Calculations on tetragonal (P4mm) PbTiO3(001) sandwiched between short-circuited Al(001) electrodes (N = 16 cation planes, terminations TiO2 (bottom) and PbO (top), Al electrodes, fcc, in-plane lattice set by the film, sharp interfaces, single domain) with RPBE on r2SCAN+rVV10 geometries (remark: not checked against measurements; carriers spilled into the film in r2SCAN+rVV10, so barriers and fields reflect a pinned band edge, not the interface; an electrode reconstructed; sensitive to the k-mesh; such voltages were far off in lab checks, mostly with the wrong sign) yield an internal bias voltage at zero displacement field (top minus bottom electron barrier height) of 0.62 V. With RPBE on r2SCAN+rVV10 geometries, we obtain for a ferroelectric o-phase (Pca21) ZrO2 (001) layer between two grounded Mo (110) contacts (8 cation planes thick, bcc Mo strained to fit the film, abrupt single-domain model, polarization counted from cubic fluorite, with 1/2 O added and 1/2 H added for each outermost cation at its top interface) (remark: not checked against measurements; such voltages were far off in lab checks, mostly with the wrong sign) an internal bias voltage at zero displacement field (top minus bottom electron barrier height) of -0.10 V. Calculations on a shorted capacitor of polar (Pca21) Hf0.5Zr0.5O2 (001) between Ti-ended TiN(111) electrodes (8 cation planes thick, ordered alloy, rock-salt TiN strained to fit the film, abrupt single-domain model, polarization counted from cubic fluorite, with 1/2 H added for each outermost cation at its top interface) with RPBE on r2SCAN+rVV10 geometries (remark: not checked against measurements; such voltages were far off in lab checks, mostly with the wrong sign) yield an internal bias voltage at zero displacement field (top minus bottom electron barrier height) of 0.51 V. With r2SCAN+rVV10, we obtain for a ferroelectric o-phase (Pca21) Hf0.5Zr0.5O2 (001) layer between two grounded W (110) contacts (thickness 8 cation planes, ordered alloy, bcc W electrodes strained onto the film, abrupt single-domain, P with respect to cubic fluorite, top interface with its first electrode layer replaced by Ti) (remark: not checked against measurements; a band edge is near the Fermi level in r2SCAN+rVV10, so carriers may spill into the film; electrons in the film probably pin an interface's barrier; such voltages were far off in lab checks, mostly with the wrong sign) an internal bias voltage at zero displacement field (top minus bottom electron barrier height) of -1.01 V. Calculations on tetragonal (P4mm) PbZr0.5Ti0.5O3(001) sandwiched between short-circuited Ag(001) electrodes (16 cation planes thick, ending in (Zr,Ti)O2 below and PbO above, ordered alloy, fcc Ag strained to fit the film, single domain) with TASK on r2SCAN+rVV10 geometries (remark: not checked against measurements; sensitive to the k-mesh; an interface reacted; such voltages were far off in lab checks, mostly with the wrong sign) yield an internal bias voltage at zero displacement field (top minus bottom electron barrier height) of 0.24 V. Calculations on a capacitor at V = 0 (film: wurtzite AlN (0001), both electrodes: TiN (111) with Ti termination) (8 cation planes thick, rock-salt TiN strained to fit the film, abrupt single-domain model, with 2/3 N added for each outermost cation at its top interface) with TASK on r2SCAN+rVV10 geometries (remark: not checked against measurements; an electrode reconstructed; such voltages were far off in lab checks, mostly with the wrong sign) yield an internal bias voltage at zero displacement field (top minus bottom electron barrier height) of 0.78 V. With RPBE on r2SCAN+rVV10 geometries, we obtain for a ferroelectric o-phase (Pca21) Hf0.5Zr0.5O2 (001) layer between two grounded O-terminated RuO2 (100) contacts (8 cation planes thick, ordered alloy, rutile RuO2 strained to fit the film, abrupt single-domain model, polarization counted from cubic fluorite, with 1/2 N added for each outermost cation at its top interface) (remark: not checked against measurements; sensitive to spin; such voltages were far off in lab checks, mostly with the wrong sign) an internal bias voltage at zero displacement field (top minus bottom electron barrier height) of 0.61 V.